RPBE run on Si (Fd3̄m, no. 227), ordered substitutional alloy with Ge occupying 1/2 of the Si sites, cell formula SiGe, SG F4̄3m, charge 0, shear plane (111), shear direction [112̄], other σij = 0 finished: τ_true at shear strain γ = 1.4% = 0.66 GPa, τ_true at shear strain γ = 3.5% = 1.60 GPa, τ_true at shear strain γ = 7% = 3.03 GPa, τ_true at shear strain γ = 10.5% = 4.25 GPa, τ_true at shear strain γ = 14% = 5.17 GPa, τ_true at shear strain γ = 17.5% = 5.82 GPa